Calculated properties

Q: What does r²SCAN give for the (100) surface of PdRhHf4 (Cmmm) (9.2 Å film)?
A: The surface energy is 1.94 J/m².

Task: estimate the GGA-PBEsol result for a neutral V_Cr center in CrWNb2C2 (P4mm) (24-atom cell).
Answer: density of states within about 0.4 eV of the Fermi level 0.450 states/eV per atom

Task: estimate the HSE result for AlFeLa2O6 (C2/m) (remark: not the ground state).
Answer: theoretical widest gap near the Fermi level 3.614 eV, theoretical gap between filled and empty levels 3.614 eV and largest spin moment on one atom 4.154 μB

Task: estimate the r2SCAN+D3(BJ) result for TiZrHf2Se8 (C2/m).
Answer: volume 25.1 Å³ per atom

Q: What does r2SCAN+D3(BJ) give for an atomically thin sheet of SnNbHf2S8 (P2/m) (2 layers)?
A: The theoretical band gap is 0.00 eV.

Q: What does vdW-DF2 give for a neutral Zn_Ni center in ZnNiCaSr (R3m) (28-atom cell)?
A: The density of states within about 0.4 eV of the Fermi level is 0.713 states/eV per atom.

Q: What does rVV10 give for a neutral V_S center (next to 2 Mn and 1 Pt) in PtMn3S8 (R-3m) (24-atom cell) (remark: doubtful: the moment doesn't fit the electron count, so bands are partly filled on this k-mesh)?
A: The net spin moment of the cell is 17.77 μB and the largest spin moment on one atom is 2.976 μB.

Q: What does r2SCAN+D3(BJ) give for a neutral V_Bi center (site 3 of 3) in Bi3Sc2SbTe9 (P1) (30-atom cell, from the pure elements)?
A: The formation energy is 2.46 eV.

Task: estimate the r²SCAN result for a neutral Mn-on-Mo antisite in MoMn2Al (Fm-3m) (32-atom cell, from the pure elements) (remark: doubtful: the run may have ended in a false, metastable or unconverged electronic or spin state).
Answer: formation energy 0.38 eV

Q: What does r²SCAN give for Bi2PtRbCs (Cmcm) (remark: doubtful)?
A: The hole mass (harmonic mean over directions) is 0.981 m_e.

Q: What does GGA-PBEsol give for Al2Ag3Cu3Ni2 (Pm)?
A: The density of states within about 0.4 eV of the Fermi level is 0.633 states/eV per atom, the spin polarisation near the Fermi level is -12.44 %, the largest spin moment on one atom is 0.183 μB and the energy of mixing from NiCu3Al and NiAg3Al in the R3m structure is 27.25 meV/atom.

Task: estimate the r²SCAN result for a Mg_In center in InCd2LiTe4 (I-42m) (1 in 4).
Answer: lattice constant a 6.526 Å, lattice constant c 12.83 Å, mean distance from the doped site to its 4 nearest neighbours 2.786 Å and change in volume per atom -0.656 %

Task: estimate the GGA-PBEsol result for the (10-10) surface of AcOH (R-3m) (3.6 Å film).
Answer: distance between the film's outermost nuclei 2.590 Å and shortest distance between two atoms 2.169 Å

Q: What does HSE give for SnPdBa (P2_13)?
A: The density of states within about 0.4 eV of the Fermi level is 0.279 states/eV per atom.

Task: estimate the BEEF-vdW result for ScPoBr (Pmmn).
Answer: lowest optical phonon at the zone centre (negative if imaginary) 39.42 cm⁻¹

Q: What does HSE give for a Ru_Al center in B2 AlRh (6.25% Ru) (remark: doubtful)?
A: The net spin moment of the cell is 2.703 μB and the largest spin moment on one atom is 1.551 μB.

Task: estimate the r²SCAN result for a neutral O_i center in La2AsSe (R-3m) (28-atom cell).
Answer: largest shift of a host atom 0.298 Å

Q: What does MS-PBEl give for CdSnAs2 (P-4m2)?
A: The volume is 28.8 Å³ per atom.

Q: What does GGA-PBEsol give for a Ni_Cr center (site 2 of 2) in SnCr2MnO6 (R3) (1 in 8)?
A: The net spin moment of the cell is 4 μB and the largest spin moment on one atom is 4.027 μB.

Q: What does r2SCAN+SOC give for MoW3 (C2/m)?
A: The density of states within about 0.4 eV of the Fermi level is 0.443 states/eV per atom.

Q: What does sX-LDA give for the (100) surface of In5P4Sb (Imm2) (8.5 Å film)?
A: The electron affinity is 4.05 eV.

Task: estimate the r²SCAN result for BiSc4Se2 (P2_1/m).
Answer: lattice constant a 3.934 Å, lattice constant b 12.75 Å and lattice constant c 6.640 Å

Q: What does r2SCAN+rVV10 give for Y2CoNiO6 (R-3)?
A: The largest spin moment on one atom is 1.484 μB.

Task: estimate the r²SCAN result for Cu3Ni (Pm-3m).
Answer: volume 11.2 Å³ per atom

Q: What does PET-OMat-S (machine-learned potential) give for Pt4Co3Mn2Fe (Amm2)?
A: The volume is 13.7 Å³ per atom.

Task: estimate the r²SCAN result for Au3AgCa2Ge2S4Se4 (P2).
Answer: formation energy -0.73 eV per atom

Q: What does r²SCAN give for a neutral Na_i center in ZrNa2F6 (P-31m) (27-atom cell)?
A: The net spin moment of the cell is 1 μB and the largest spin moment on one atom is 0.175 μB.

Q: What does r2SCAN-L give for a neutral Te_Pb center (site 2 of 3) in SnPb5Te6 (P2/m) (24-atom cell, from the pure elements) (remark: doubtful: it includes the strain energy of another functional's geometry)?
A: The formation energy is 2.16 eV.

Task: estimate the DFT-LDA result for a Te_S center (site 3 of 5) in Sn3ZrS5Se3 (P3m1) (1 in 15).
Answer: substitution energy 1.24 eV

Q: What does r²SCAN give for Cd6SSe5 (P31m)?
A: The elastic constant C44 is 13.07 GPa, the Poisson's ratio (Hill average) is 0.370, the longitudinal speed of sound in a polycrystal is 3.695 km/s, the transverse speed of sound in a polycrystal is 1.679 km/s and the elastic Debye temperature is 184.9 K.

Q: What does HSE give for the (100) surface of Ga2BAs2Sb (Imm2) (7.8 Å film)?
A: The theoretical smallest direct gap is 1.202 eV.

Q: What does SG4 give for Ga6Y2La (P-31m)?
A: The density of states within about 0.4 eV of the Fermi level is 0.480 states/eV per atom.